Calculated properties

Compound & Space group & Case & Method & Remark & Result \\
\hline
Rb$_3$OI & P6$_3$/mmc, no. 194 & (11$\bar{2}$0) facet, 11.6 Å thick & HSE & - & EA 0.96 eV \\
rosiaite-type MnSb$_2$O$_6$ & - & (11$\bar{2}$0) facet, 10.4 Å thick & r2SCAN+rVV10 & doubtful: it includes the strain energy of another functional's geometry & E$_{surf}$ 1.68 J/m^2 \\
Fe$_8$Ir & I4/mmm, no. 139 & (100) facet, 8.5 Å thick & r²SCAN & - & work function 3.79 eV \\
Pt$_8$Ag & I4/mmm, no. 139 & $\mathrm{V_{Pt}}^{0}$ defect (next to 10 Pt), 27-atom simulation cell, Pt-rich chemical potentials & r2SCAN+D3(BJ) & doubtful: it includes the strain energy of another functional's geometry & defect formation energy 1.71 eV \\